DFT results

We ran r2SCAN+D3(BJ) on a neutral hydrogen interstitial defect (H_{i}) in SnPtS4 in P-3m1 (36-atom cell, chemical potentials of the pure elements) and found that its formation energy is 0.9 eV.